Computed values

Crystal	Theory	Remark	Result
4H-SiC–a-Ba0.6Al0.4O1.2 interface	r²SCAN with hybrid band edges	a learned potential made the glass	ΔE_v (barrier for holes) 1.844 eV
BiTi on amorphous HfO2	r²SCAN with HSE06 band edges	a learned potential made the glass; doubtful	hole injection barrier 4.162 eV